compound & theory & d(C_ads–Rh_surf), shortest [Å] & d(H_ads–Rh_surf), shortest [Å] & d(O_ads–Rh_surf), shortest [Å] & maximum C–C bond distance in the adsorbate [Å] & C–H bond length in the adsorbate [Å] & C–O bond length in the adsorbate [Å] \\
\hline
CHCHCHCHCHCO adsorbed on Rh(100) & rev-vdW-DF2 & 1.98 & 1.92 & 2.17 & 1.46 & 1.15 & 1.34 \\